Computed values

Within r2SCAN+rVV10, H2S on unpassivated TiC(100) (coverage 0.82 per nm², intact) (remark: at best metastable, as a reacted form is lower in r2SCAN+rVV10) is found to have a minimum S-Ti distance between adsorbate S and surface Ti of 2.73 Å and a largest change in sulfur-hydrogen bond length on adsorption of 0.005 Å.